First-principles data

Task: estimate the r2SCAN result for Ni4In in I4/m.
Answer: bulk modulus 170 GPa

Task: estimate the r2SCAN result for Y2GaGe in Amm2.
Answer: bulk modulus 80 GPa

Q: What does r2SCAN+rVV10 give for IrLa6P2Se3 in C2/m?
A: The bulk modulus is 74 GPa.

Q: What does r2SCAN give for InPtSc2 in P4/mmm?
A: The bulk modulus is 91 GPa.

Task: estimate the r2SCAN result for Al4Au3AgSr2 in P-4m2.
Answer: bulk modulus 79 GPa

Task: estimate the r2SCAN result for Ir2LaAs2 in P4/nmm.
Answer: bulk modulus 164 GPa

Task: estimate the r2SCAN result for AlPtMgLa in C2/m.
Answer: bulk modulus 69 GPa

Task: estimate the r2SCAN result for Bi2TeO5 in P21/c.
Answer: bulk modulus 38 GPa

Task: estimate the r2SCAN result for InNi5BaP2 in P4/mmm.
Answer: bulk modulus 79 GPa

Q: What does r2SCAN give for AlAgFr2F6 in Fm-3m?
A: The bulk modulus is 50 GPa.

Task: estimate the r2SCAN result for GaZnNiSr in R3m.
Answer: bulk modulus 62 GPa

Q: What does r2SCAN give for GaPtCoSc in F-43m?
A: The bulk modulus is 150 GPa.

Q: What does r2SCAN give for Nb8ZrHf3 in R3m?
A: The bulk modulus is 147 GPa.

Task: estimate the r2SCAN+rVV10 result for C4H4BrKN2O3 in P21/c.
Answer: bulk modulus 20 GPa

Q: What does r2SCAN give for SnAl4Ga3Ba2 in P-4m2?
A: The bulk modulus is 53 GPa.

Task: estimate the r2SCAN result for NiScC2 in P4/nmm.
Answer: bulk modulus 197 GPa

Task: estimate the r2SCAN result for PtSr6Ba8 in R-3.
Answer: bulk modulus 11 GPa

Task: estimate the r2SCAN result for NaLaSe2O6 in P21/c.
Answer: bulk modulus 55 GPa

Q: What does r2SCAN give for IrY2 in Pnma?
A: The bulk modulus is 75 GPa.

Task: estimate the r2SCAN+rVV10 result for Sr6IrBi2 in P-62m.
Answer: bulk modulus 33 GPa

Task: estimate the r2SCAN result for NaSr3Be3B3O9F4 in R3m.
Answer: bulk modulus 83 GPa

Task: estimate the r2SCAN+rVV10 result for Ca3YSe4 in Cmmm.
Answer: bulk modulus 61 GPa

Q: What does r2SCAN give for Cs2NaGaF6 in R-3m?
A: The bulk modulus is 40 GPa.

Q: What does r2SCAN give for MgH2 in Pbca?
A: The bulk modulus is 54 GPa.
As measured, MgH2 (Pbca) has a bulk modulus of 49.8 GPa (AuSn2 type).